DFT results

Compound, System, Functional, Remark, E_rel of the initial state (ref. charge-neutral passivated site alone and free HF) [eV]
"near-interface trivalent germanium (two Ge back bonds, one O back bond), HfO2 on Ge(001)", "0.4 Å into the Ge from interface 2, the lower (001) face of Ge against HfO2, total charge 0, reaction: among the atoms of Ge-H + HF, a step that breaks Ge-H, O-Hf, Hf-O, O-H and Hf-F and forms Ge-F, Hf-O and H-H", DFT-r2SCAN, one path at one site in one model; an end point may not be fully relaxed; may include a change elsewhere in the stack; the path dips below its start; not checked against measurements, -1.16